Computed values

GaN in P63mc, wurtzite structure, in uniaxial strain normal to (11-20), lateral lattice held by r2SCAN -> distance between the Ga-N neighbours that the load stretches most (at 15% tensile strain) 2.116 Å, distance between the Ga-N neighbours that the load stretches most (at 18% tensile strain) 2.157 Å, distance between the Ga-N neighbours that the load stretches most (at 21% tensile strain) 2.204 Å, distance between the Ga-N neighbours that the load stretches most (at 24% tensile strain) 2.252 Å, distance between the Ga-N neighbours that the load stretches most (at 27% tensile strain) 2.300 Å, distance between the Ga-N neighbours that the load stretches most (at 30% tensile strain) 2.353 Å